Calculated properties

[HSE06 (relaxed in HSE06)] substitutional H on an O site in amorphous indium aluminum oxide (In/Al = 2/1) (remark: a learned potential made the glass; not checked against measurements; leaves out levels buried in the valence band; some of its traps are shallow in r2SCAN, and may ionise in a larger cell): inter-site standard deviation of the occupied defect-state Kohn-Sham eigenvalue, charge -1 = 0.37 eV
[DD-PBE0] an O vacancy in amorphous In-Ga-Zn oxide (In:Ga:Zn = 5:1:3) (remark: a learned potential made the glass; leaves out levels buried in the valence band; some of its traps are shallow in r2SCAN, and may ionise in a larger cell): inter-site standard deviation of the occupied defect-state Kohn-Sham eigenvalue, charge 0 = 0.32 eV
[HSE06 (relaxed in HSE06)] H interstitial defect in amorphous SnO2 (remark: a learned potential made the glass; not checked against measurements; leaves out levels buried in the valence band; some of its traps are shallow in r2SCAN, and may ionise in a larger cell): standard deviation of the occupied single-particle (Kohn-Sham) defect level across sites, hydroxyl beside two trapped electrons, q = -1 = 0.43 eV
[HSE06] H_O (one H on an O site) in amorphous In-Sn-Zn oxide with In:Sn:Zn = 4:1:1 (remark: a learned potential made the glass; not checked against measurements; leaves out levels buried in the valence band; some of its traps are shallow in r2SCAN, and may ionise in a larger cell): inter-site standard deviation of the occupied defect-state Kohn-Sham eigenvalue, charge -1 = 0.59 eV